First-principles data

Calculations on an ordered monolayer of the phosphonic acid C12H27O3P (R-PO(OH)2 → RPO3* + H2, R = dodecyl) on bare Co(0001) (3.17 molecules per nm², 1 per cell) with rev-vdW-DF2 (remark: not checked against measurements; uncertain by about 0.2 μB) yield a coating-induced spin moment change of the ferromagnetic slab of 0.1 μB per molecule.